Computed values

## diamond cubic Si (Fd-3m), As on Si's site next to interstitial C, charge +1, C1 symmetry, local vibrational mode: the highest of 2
r2SCAN results
fraction of the mode's kinetic energy localized on the defect's C atom: 0.81
mode KE fraction on one Si (1.78 Å from defect C): 0.10
mode KE fraction on one Si (1.82 Å from defect C): 0.04
mode KE fraction on one Si (1.74 Å from defect C): 0.04
angle of the mode eigenvector to a ⟨111⟩ axis at the defect's carbon atom: 13 °

## 3C-SiC, H_i, 3C polytype, charge +1, Cs symmetry, local vibrational mode: the highest of 2, mainly a stretch of C-H
r2SCAN results
fraction of the mode's kinetic energy localized on the defect's H atom: 0.92
mode KE fraction on one C (1.11 Å from defect H): 0.08
angle of the mode eigenvector to a ⟨111⟩ axis at the defect's hydrogen atom: 12 °